With PBE0-D3(BJ), we obtain for the gas-phase reaction Ru(iPrCp)2 → Ru(iPrCp) + iPrCp (remark: not checked against measurements) a bond dissociation enthalpy, ΔH_298 of 575.6 kJ/mol and a reaction entropy ΔSr (298 K, 1 bar) of 250 J/(mol K).
Calculations on the gas-phase reaction GaH2(NiPr2) → GaH2 + NiPr2 with ωB97M(2)//PBE0-D3(BJ) (remark: not checked against measurements) yield a bond dissociation enthalpy, ΔH_298 of 341.0 kJ/mol.
With r2SCAN-D4//PBE0-D3(BJ), we obtain for the gas-phase reaction AlEt3 → AlEt2 + Et (remark: not checked against measurements) a bond dissociation enthalpy, ΔH_298 of 290.0 kJ/mol.
With CCSD(T)//PBE0-D3(BJ), we obtain for the gas-phase reaction B(NMe2)2(OiPr) → B(NMe2)2 + OiPr (remark: not checked against measurements) a bond dissociation enthalpy, ΔH_298 of 540.2 kJ/mol.
Calculations on the gas-phase reaction In(hfac)3 → In(hfac)2 + hfac (hfac: hexafluoroacetylacetonato) with PBE0-D3(BJ) (remark: not checked against measurements) yield a bond dissociation enthalpy, ΔH_298 of 375.1 kJ/mol and a reaction entropy ΔSr (298 K, 1 bar) of 234 J/(mol K).
With ωB97M(2)//PBE0-D3(BJ), we obtain for the gas-phase reaction GaCl(OiPr)2 → GaCl(OiPr) + OiPr (remark: not checked against measurements) a bond dissociation enthalpy, ΔH_298 of 378.9 kJ/mol.
With ωB97M(2)//PBE0-D3(BJ), we obtain for the gas-phase reaction Ta(CF3)F4 → TaF4 + CF3 a bond dissociation enthalpy, ΔH_298 of 261.4 kJ/mol.
Calculations on the gas-phase reaction ZnMe(OH) → Zn(OH) + Me with ωB97M-V//PBE0-D3(BJ) (remark: this method missed its lab check) yield a bond dissociation enthalpy, ΔH_298 of 319.9 kJ/mol, a G(products) − G(reactants) at 298 K and 1 bar of 279 kJ/mol, a G(products) − G(reactants) at 500 K and 1 bar of 249 kJ/mol and a G(products) − G(reactants) at 700 K and 1 bar of 220 kJ/mol.
Calculations on the gas-phase reaction Ga(OMe)3 → Ga(OMe)2 + OMe with CCSD(T)//PBE0-D3(BJ) (remark: not checked against measurements) yield a bond dissociation enthalpy, ΔH_298 of 376.6 kJ/mol.
With PBE0-D3(BJ), we obtain for the gas-phase reaction InCpMe2 → InCpMe + Me (remark: not checked against measurements) a bond dissociation enthalpy, ΔH_298 of 242.1 kJ/mol and a reaction entropy ΔSr (298 K, 1 bar) of 171 J/(mol K).
Calculations on the gas-phase reaction ZnH(NEt2) → ZnH + NEt2 with PBE0-D3(BJ) (remark: not checked against measurements) yield a bond dissociation enthalpy, ΔH_298 of 283.4 kJ/mol and a reaction entropy ΔSr (298 K, 1 bar) of 164 J/(mol K).
With CCSD(T)//PBE0-D3(BJ), we obtain for the gas-phase reaction SnMe3(tBu) → SnMe3 + tBu a bond dissociation enthalpy, ΔH_298 of 262.7 kJ/mol.
With ωB97M(2)//PBE0-D3(BJ), we obtain for the gas-phase reaction Ru(C2Me2)(CO)4 → Ru(C2Me2)(CO)3 + CO (C2Me2: 2-butyne) (remark: this method missed its lab check) a bond dissociation enthalpy, ΔH_298 of 94.5 kJ/mol.
Calculations on the gas-phase reaction Hf(OMe)4(OH2) → Hf(OMe)4 + H2O with CCSD(T)//PBE0-D3(BJ) (remark: not checked against measurements) yield a bond dissociation enthalpy, ΔH_298 of 42.5 kJ/mol.
With ωB97M(2)//PBE0-D3(BJ), we obtain for the gas-phase reaction GaBr3(PH3) → GaBr3 + PH3 (remark: this method missed its lab check) a bond dissociation enthalpy, ΔH_298 of 61.9 kJ/mol.
Calculations on the gas-phase reaction SiMeF3 → SiF3 + Me with CCSD(T)//PBE0-D3(BJ) yield a bond dissociation enthalpy, ΔH_298 of 426.6 kJ/mol.